Within r²SCAN, palladium selenate (PdSeO4) (space group C2/c) is found to have a theoretical minimum vertical gap between the valence and conduction bands of 1.77 eV.